harmonic transition-state theory on optB88-vdW//rev-vdW-DF2 gives *CH₃CH(CH₃)OH → *CH₃CH(CH₃)O + *H on C₆H₆*-precovered Mo(110), 1.7 C₆H₆* nm⁻² (lateral cell area: 1.75 nm²) (remark: the same calculation in rev-vdW-DF2 missed its lab check on clean surfaces' barriers; any barrier to entering the layer is left out; may be too fast, as any rise to the separated fragments isn't counted) a log10 of the probability of reaction per impinging gas molecule at 300 °C, provided the layer does not block it of 0.0.
harmonic transition-state theory on optB88-vdW//rev-vdW-DF2 predicts that the reaction Ir(MeCp)(cod)* → Ir(cyclo[CCH2CH2CHCHCH2CH2CH])(MeCp)* + H* on Ir(111) precovered with 7.4 O per nm² (1.61 nm² cell, cod: 1,5-cyclooctadiene) (remark: the same calculation in rev-vdW-DF2 missed its lab check on clean surfaces' barriers; any barrier to entering the layer is left out; may be too fast, as any rise to the separated fragments isn't counted) has a log10 of the probability of reaction per impinging gas molecule at 300 °C, provided the layer does not block it of -3.2.
harmonic transition-state theory on r2SCAN+rVV10//rev-vdW-DF2 gives the reaction SiH2Cl2* → SiHCl2* + H* on Si-terminated NbSi2(10-12) precovered with 9.1 Cl per nm² (1.53 nm² cell) (remark: the same calculation in rev-vdW-DF2 missed its lab check on clean surfaces' barriers; the layer has a lower arrangement that the search missed; the surface itself rearranges; counts from the reactant's rearranged layer; the top may be too high, as its layer is in a higher form than the reactant's; the search may have missed a lower arrangement of the layer; may include a further rebuilding of the surface; the barrier may be far too high, as the top wasn't joined to the reactant; any barrier to entering the layer is left out; no saddle, as the path falls straight to the products) a log10 of the probability of reaction per impinging gas molecule at 300 °C, provided the layer does not block it of -15.8.
harmonic transition-state theory on optB88-vdW//rev-vdW-DF2 gives bond cleavage in HCOOH* to yield CHOH* and O* on Rh(111) with an acetylacetonate adlayer of 1.3 ligands nm⁻² (1.57 nm² cell, acac: acetylacetonate) (remark: the same calculation in rev-vdW-DF2 missed its lab check on clean surfaces' barriers; the barrier may be too high, as the path starts above the reactants' lowest state; any barrier to entering the layer is left out) a log10 of the probability of reaction per impinging gas molecule at 300 °C, provided the layer does not block it of -6.1.
harmonic transition-state theory on rev-vdW-DF2 predicts that *HCHO → *HCO + *H on PF₃*-precovered Ru(0001), 2.9 PF₃* nm⁻² (lateral cell area: 1.02 nm²) (remark: this method missed its lab check on clean surfaces' barriers; any barrier to entering the layer is left out) has a log10 of the probability of reaction per impinging gas molecule at 300 °C, provided the layer does not block it of 0.0.
harmonic transition-state theory on optB88-vdW//rev-vdW-DF2 predicts that the surface reaction SiH₃CH₃(a) → CH₃(a) + SiH₃(a) on Si-terminated CoSi₂(111) with Co preadsorbed at 5.4 atoms nm⁻² (lateral cell area: 1.12 nm²) (remark: the same calculation in rev-vdW-DF2 missed its lab check on clean surfaces' barriers; only an estimate, as no saddle converged) has a log10 of the reaction probability per incident gas molecule at 300 °C of 0.0.
harmonic transition-state theory on RPBE//rev-vdW-DF2 predicts that the splitting of surface-bound SiH₄ into adsorbed SiH₃ and one hydrogen adatom on the silicon-terminated (112) face of tetragonal MoSi₂ precovered with 8.1 chlorine atoms per square nanometer (lateral cell area: 1.24 nm²) (remark: the layer has a lower arrangement that the search missed; the surface itself rearranges; the layer rearranges into a higher form than its reference, and a lower one may exist; may include a further rebuilding of the surface; a lower path, on which other bonds change too, may exist) has a log10 of the probability of reaction per impinging gas molecule at 300 °C, provided the layer does not block it of -22.3.
harmonic transition-state theory on r2SCAN+rVV10//rev-vdW-DF2 predicts that the reaction Ni(dmap)2* → Ni(dmap)* + dmap* on Al/Ni-terminated NiAl(110) precovered with 1.8 dmap per nm² (1.64 nm² cell, dmap: 1-dimethylamino-2-propoxide) (remark: the same calculation in rev-vdW-DF2 missed its lab check on clean surfaces' barriers; the layer rearranges into a higher form than its reference, and a lower one may exist; the search may have missed a lower arrangement of the layer; any barrier to entering the layer is left out; DFT didn't follow the whole path; may be too fast, as any rise to the separated fragments isn't counted) has a log10 of the probability of reaction per impinging gas molecule at 300 °C, provided the layer does not block it of -3.1.
harmonic transition-state theory on rev-vdW-DF2 gives the reaction NiCp(NO)* → Ni(NO)* + (Cp)* on Ni-terminated δ-Ni2Si(100) (axes b < a < c) precovered with 13.4 Si per nm² (1.05 nm² cell) (remark: this method missed its lab check on clean surfaces' barriers; the barrier may be too high, as the path starts above the reactants' lowest state; the surface itself rearranges; DFT didn't follow the whole path; may be too fast, as any rise to the separated fragments isn't counted) a log10 of the reaction probability per incident gas molecule at 300 °C of 0.0.
harmonic transition-state theory on r2SCAN+rVV10//rev-vdW-DF2 predicts that the reaction O2* → 2 O* on Si-terminated Mo3Si(110) precovered with 17.0 O per nm² (lateral cell area: 1.35 nm²) (remark: the same calculation in rev-vdW-DF2 missed its lab check on clean surfaces' barriers; the layer has a lower arrangement that the search missed; the surface itself rearranges; counts from the reactant's rearranged layer; the search may have missed a lower arrangement of the layer; may include a further rebuilding of the surface; any barrier to entering the layer is left out) has a log10 of the probability of reaction per impinging gas molecule at 300 °C, provided the layer does not block it of 0.0.
harmonic transition-state theory on rev-vdW-DF2 predicts that Rh(CH₂CHCH₂)(CO)₂* → Rh(CO)₂* + CH₂CHCH₂* on Al/Rh-terminated RhAl(110) with 15.8 Rh/nm² preadsorbed (lateral cell area: 1.01 nm²) (remark: this method missed its lab check on clean surfaces' barriers; the saddle is mainly another motion than the bond's breaking; may be too fast, as any rise to the separated fragments isn't counted) has a log10 of the reaction probability per incident gas molecule at 300 °C of 0.0.
harmonic transition-state theory on RPBE//rev-vdW-DF2 predicts that the elementary step SiH₂Cl₂* → SiH₂Cl* + Cl* on the F-precovered (5.1 per nm²) Si-terminated IrSi(011) surface, axes b < a < c (lateral cell area: 1.57 nm²) (remark: any barrier to entering the layer is left out; only an estimate, as no saddle converged) has a log10 of the probability of reaction per impinging gas molecule at 300 °C, provided the layer does not block it of -15.5.
harmonic transition-state theory on r2SCAN+rVV10//rev-vdW-DF2 predicts that the reaction Ru(C6H6)(chd)* → Ru(cyclo[CCHCHCHCHCH])(chd)* + H* on Al-terminated RuAl(100) precovered with 22.3 Ru per nm² (1.61 nm² cell, chd: 1,3-cyclohexadiene) (remark: the same calculation in rev-vdW-DF2 missed its lab check on clean surfaces' barriers; the barrier may be far too high, as the path may not begin at the reactant's lowest pose; the program warned about an electronic state; the search may have missed a lower arrangement of the layer; a lower path, on which other bonds change too, may exist; the barrier may be too low, as DFT didn't follow the whole path; may be too fast, as any rise to the separated fragments isn't counted) has a log10 of the reaction probability per incident gas molecule at 300 °C of 0.0.